First-principles data

At the optB88-vdW//r²SCAN+rVV10 level, Si2H6 adsorbed on amorphous SiO₂ film surface with an areal OH density of 4.1/nm² (1.45 nm² supercell) (remark: not checked against measurements; one patch of a glass that a learned potential made; the slab has a lower form) shows a molecular adsorption energy (negative if bound) of -0.71 eV.

At the r²SCAN+rVV10 + spin-orbit coupling level, Cl on S's site in free-standing monolayer 1T-SnS2 (remark: a shallow level, mostly set by the cell's size; depends on the cell's size; such values missed their lab check) shows a transition level above valence band (+1/0) of 1.56 eV, a transition level below conduction band (+1/0) of 0.39 eV and a transition level relative to the vacuum level (+1/0) of -5.55 eV.

According to binary-encounter-Bethe (BEB) theory on Hartree-Fock orbitals with an ωB97M-V threshold, gaseous NO3 (name: the neutral radical of the nitrato ligand) (remark: not checked against measurements; its ionization threshold is unsure) has an electron-impact ionization rate coefficient (Maxwellian electrons, kT = 2 eV) of 1.6e-17 m³/s, an electron-impact ionization rate coefficient (Maxwellian electrons, kT = 3 eV) of 2.4e-16 m³/s, an electron-impact ionization rate coefficient (Maxwellian electrons, kT = 5 eV) of 2.5e-15 m³/s and an electron-impact ionization rate coefficient (Maxwellian electrons, kT = 10 eV) of 2e-14 m³/s.

At the DFT-r2SCAN level, an O atom (bonded to 1 In, 1 Ga and 2 Zn; 2.88 Å from the defect) at interstitial H (charge -1; as H on metal; nearest metals In at 1.7 Å, Zn at 2.5 Å, Ga at 2.7 Å, Ga at 2.7 Å and Ga at 3.6 Å) in amorphous InGaZnO₄ generated with a cooling rate of 3 K/ps (remark: not checked against measurements; a learned potential made the glass; usually not the lowest form at this charge; includes a lasting rearrangement of the glass; without the cell's charged background, about 0.2 eV higher per unit of positive charge; with the core hole its sign may differ) shows an initial-state O 1s binding-energy shift (relative to its element's mean in the defect-free film) of 0.34 eV and an initial-state O 1s binding-energy shift (relative to the same atom without the defect) of -0.04 eV.

According to DFT-r2SCAN, an O atom (bonded to 2 Ga and 1 Zn; 3.22 Å from the defect) at interstitial H (charge -1; as a hydroxyl; nearest metals Ga at 2.4 Å, Zn at 2.7 Å, Ga at 2.9 Å, In at 3.1 Å and In at 3.2 Å) in amorphous phase of In-Ga-Zn-O with 1:3:2 cation stoichiometry (remark: not checked against measurements; a learned potential made the glass; metals trap two of the electrons, and in HSE06 such forms are almost never as stable as charge +1; includes a lasting rearrangement of the glass; without the cell's charged background, about 0.2 eV higher per unit of positive charge; with the core hole its sign may differ) has an initial-state O 1s binding-energy shift (relative to its element's mean in the defect-free film) of 0.06 eV and an initial-state O 1s binding-energy shift (relative to the same atom without the defect) of -0.30 eV.

According to RPBE//rev-vdW-DF2, the reaction AlF* + H* → Al* + HF* on Mo(111) (remark: this method puts whole depositions too far uphill) has a reaction energy (each species adsorbed separately) of 1.60 eV.

According to rev-vdW-DF2//r²SCAN+rVV10, the reaction [C5H7O2]* + Hf(NO3)4 → NO3* + [C5H7O2]Hf(NO3)3 at a full inhibitor layer of acetylacetone (enol) (bound by Hacac + NH2* → C5H7O2* + NH3; 3.4 per nm²), less one molecule per cell, on a-Si₃N₄ slab terminated by NH₂ (4.3 nm⁻²) and NH (4.3 nm⁻²) (1.16 nm² supercell) (remark: not checked against measurements; its edge-sharing tetrahedra may be unusually reactive; one patch of a glass that a learned potential made; the separated products may be too high; the slab has a lower form) has a reaction energy (from the separated reactants to the separated products) of -0.51 eV.

At the transition-state theory on rev-vdW-DF2//r²SCAN+rVV10 level, (1-ethyl-1,4-cyclohexadiene)(ethylbenzene)ruthenium adsorbed on amorphous TiO₂ film surface with an areal OH density of 4.1/nm² (1.46 nm² supercell, gas pressure 10 Pa) (remark: not checked against measurements; crowded by its periodic images; one patch of a glass that a learned potential made) shows a log10 of the equilibrium fractional coverage by the intact molecule, ignoring reactions (250 °C) of -3.6.

According to harmonic transition-state theory on RPBE//rev-vdW-DF2, the surface reaction SiHN(CH₃)₂(a) → SiN(CH₃)₂(a) + H(a) on the Si termination of TiSi(210) (unit cell axes b < c < a) has a log10 of the forward rate constant in s⁻¹ (200 °C) of 7.3, a log10 of the forward rate constant in s⁻¹ (300 °C) of 8.4, a log10 of the forward rate constant in s⁻¹ (400 °C) of 9.1 and a log10 of the backward rate constant in s⁻¹ (300 °C, per site at unit coverages) of 10.5.

At the RPBE at r²SCAN's lattice level, Si replacing Zr paired with F replacing O in monoclinic zirconium dioxide (No. 14) (charge -1, at a 4-fold site of O, C1 symmetry, atom: the defect's Si, with 3 O as neighbours) shows a single-atom (Einstein) wavenumber (stiffest axis, with all other atoms held) of 420 cm-1.

At the RPBE level, intergranular diffusion of Ge along the Σ5 (210)[001] symmetrical tilt boundary in fcc Al (remark: the same calculation in r2SCAN missed its lab check) shows an activation energy including any defect formation (along [001]) of 0.49 eV, an activation energy including any defect formation (along [1-20]) of 0.80 eV, an activation energy in the easiest direction minus the bulk's of -0.65 eV and an activation energy in the easiest direction minus the bulk's, plus the segregation energy of -0.94 eV.

At the r²SCAN+rVV10 level, (hexafluoroacetylacetonato)(vinyltrimethylsilane)copper adsorbed on bare Cu(111) (adsorbed without dissociation, 0.67/nm²) (remark: partly dissociated, with a bond stretched by over 18%) shows a net Bader charge on the adsorbate of -0.35 e and a work function change on adsorption of -0.40 eV.